Computed values

TiPt2Cu (P4/mmm), (111) surface / r2SCAN+rVV10 / work function: 4.9 eV
Sc3AlB (Pm-3m), (210) surface / r2SCAN / work function: 2.9 eV
Zr6Co2N (P21/c), (10-2) surface, no spin / r2SCAN / work function: 3.5 eV
Ca6Co6IBr2 (P-6m2), (0001) surface / r2SCAN / work function: 4.0 eV
LiIrAl2 (Fm-3m), (111) surface / r2SCAN / work function: 3.4 eV
ScRu2Sb (Fm-3m), (210) surface / r2SCAN / work function: 3.7 eV
CaPd2Cu3 (P6/mmm), (10-10) surface / r2SCAN / work function: 3.0 eV
cubic Pt3Al, (211) surface / r2SCAN / work function: 5.0 eV